Computed values

GGA-PBEsol run on m-zirconium(IV) oxide, diffusion of the Cl_O-V_O complex, path: the lowest for long-range travel within one plane, charge +1 (remark: a rival form or path lies close; not checked against measurements) finished: lowest principal value of the saddle's elastic dipole less the ground state's orientation average (positive if it expands the crystal) = -12.5 eV, middle principal value of the saddle's elastic dipole less the ground state's orientation average (positive if it expands the crystal) = 1.7 eV, highest principal value of the saddle's elastic dipole less the ground state's orientation average (positive if it expands the crystal) = 13.4 eV
r²SCAN run on hexagonal lanthanum sesquioxide (#164), interstitial Sn diffusion, path: the lowest for long-range travel within one plane, charge 0 (remark: not checked against measurements) finished: lowest principal value of the saddle's elastic dipole less the ground state's orientation average (positive if it expands the crystal) = -10.0 eV, middle principal value of the saddle's elastic dipole less the ground state's orientation average (positive if it expands the crystal) = -5.1 eV, highest principal value of the saddle's elastic dipole less the ground state's orientation average (positive if it expands the crystal) = 15.0 eV
RPBE run on Pt (Fm-3m), C migration by the interstitial mechanism, path: the lowest for long-range travel (remark: the same calculation in PBEsol missed its lab check) finished: lowest principal value of the saddle's elastic dipole less the ground state's orientation average (positive if it expands the crystal) = -5.4 eV, middle principal value of the saddle's elastic dipole less the ground state's orientation average (positive if it expands the crystal) = 3.0 eV, highest principal value of the saddle's elastic dipole less the ground state's orientation average (positive if it expands the crystal) = 3.0 eV
r²SCAN run on gallium monoarsenide (GaAs), diffusion of the Al_Ga-V_Ga complex, path: the lowest for long-range travel, charge -3 (remark: a rival form or path lies close; this method missed its lab check) finished: lowest principal value of the saddle's elastic dipole less the ground state's orientation average (positive if it expands the crystal) = -3.3 eV, middle principal value of the saddle's elastic dipole less the ground state's orientation average (positive if it expands the crystal) = -0.3 eV, highest principal value of the saddle's elastic dipole less the ground state's orientation average (positive if it expands the crystal) = 5.2 eV
GGA-PBEsol run on aluminium (Al), diffusion of the Sn_Al-V_Al complex, path: the lowest for long-range travel (remark: this method missed its lab check) finished: lowest principal value of the saddle's elastic dipole less the ground state's orientation average (positive if it expands the crystal) = -0.4 eV, middle principal value of the saddle's elastic dipole less the ground state's orientation average (positive if it expands the crystal) = 1.3 eV, highest principal value of the saddle's elastic dipole less the ground state's orientation average (positive if it expands the crystal) = 4.9 eV
HSE run on hafnium(IV) oxide (HfO2) (#29), diffusion of the S_O-V_O complex, path: the lowest for long-range travel along one line, charge +2 (remark: a rival form or path lies close; not checked against measurements) finished: lowest principal value of the saddle's elastic dipole less the ground state's orientation average (positive if it expands the crystal) = -1.1 eV, middle principal value of the saddle's elastic dipole less the ground state's orientation average (positive if it expands the crystal) = 8.8 eV, highest principal value of the saddle's elastic dipole less the ground state's orientation average (positive if it expands the crystal) = 14.5 eV
GGA-PBEsol run on rock-salt TiN (Fm-3m), C migration by the interstitial mechanism, path: the lowest for long-range travel (remark: not checked against measurements) finished: lowest principal value of the saddle's elastic dipole less the ground state's orientation average (positive if it expands the crystal) = -13.4 eV, middle principal value of the saddle's elastic dipole less the ground state's orientation average (positive if it expands the crystal) = -3.0 eV, highest principal value of the saddle's elastic dipole less the ground state's orientation average (positive if it expands the crystal) = 8.2 eV
HSE run on diamond (carbon), interstitial Cl diffusion, path: the lowest for long-range travel, charge +1 (remark: the same calculation in r2SCAN missed its lab check) finished: lowest principal value of the saddle's elastic dipole less the ground state's orientation average (positive if it expands the crystal) = -25.1 eV, middle principal value of the saddle's elastic dipole less the ground state's orientation average (positive if it expands the crystal) = -3.0 eV, highest principal value of the saddle's elastic dipole less the ground state's orientation average (positive if it expands the crystal) = 27.9 eV
HSE run on aluminium nitride (AlN), interstitial Ga diffusion, path: the lowest for long-range travel within one plane, charge +1 (remark: a rival form or path lies close; not checked against measurements) finished: lowest principal value of the saddle's elastic dipole less the ground state's orientation average (positive if it expands the crystal) = -1.1 eV, middle principal value of the saddle's elastic dipole less the ground state's orientation average (positive if it expands the crystal) = 2.2 eV, highest principal value of the saddle's elastic dipole less the ground state's orientation average (positive if it expands the crystal) = 5.5 eV
HSE run on elemental silicon (Si), interstitial S diffusion, path: the lowest for long-range travel, charge 0 (remark: the same calculation in r2SCAN missed its lab check) finished: lowest principal value of the saddle's elastic dipole less the ground state's orientation average (positive if it expands the crystal) = -9.5 eV, middle principal value of the saddle's elastic dipole less the ground state's orientation average (positive if it expands the crystal) = -3.1 eV, highest principal value of the saddle's elastic dipole less the ground state's orientation average (positive if it expands the crystal) = 11.3 eV
GGA-PBEsol run on 3C-carborundum (#216), interstitial B diffusion, path: the lowest for long-range travel, charge +3 (remark: not checked against measurements) finished: lowest principal value of the saddle's elastic dipole less the ground state's orientation average (positive if it expands the crystal) = -3.6 eV, middle principal value of the saddle's elastic dipole less the ground state's orientation average (positive if it expands the crystal) = 3.5 eV, highest principal value of the saddle's elastic dipole less the ground state's orientation average (positive if it expands the crystal) = 17.8 eV
HSE run on aluminium arsenide (AlAs), interstitial H diffusion, path: the lowest for long-range travel, charge -1 (remark: not checked against measurements) finished: lowest principal value of the saddle's elastic dipole less the ground state's orientation average (positive if it expands the crystal) = -4.3 eV, middle principal value of the saddle's elastic dipole less the ground state's orientation average (positive if it expands the crystal) = -3.5 eV, highest principal value of the saddle's elastic dipole less the ground state's orientation average (positive if it expands the crystal) = 10.9 eV